First-principles data

Si, Nb_i, charge 0, spin 1/2, about C3v symmetry, nucleus: Si with 4 Si at 2.31 to 2.40 Å and 1 Nb at 2.52 Å, 2.52 Å from the atom with the most spin | r2SCAN on HSE06 geometries (remark: sensitive to the k-mesh) | ∫(ρ↑ − ρ↓) dV over the atom's Voronoi cell: 0.007 electrons